Computed values

ordered Hg₀.₇₅Zn₀.₂₅S (P-43m, #215)
functional: AMSET (on r2SCAN's bands)
mobility of electrons in the photodiode: 635.8 cm²/(V s)
mobility of holes in the photodiode: 9.9 cm²/(V s)